Simulation summary

1. InAlO3 in #160, -0.75% isotropic strain within the (10-10) plane: MACE-MPA-0 (machine-learned potential) minimum optical phonon frequency ω_min at the Γ point (imaginary modes negative) 177.5 1/cm
2. TiTaNbCo9 in #99, +3% isotropic strain within the (110) plane: MACE-MPA-0 (machine-learned potential) strain energy per atom 26.61 meV atom⁻¹, mean biaxial stress (tension positive) 11.37 GPa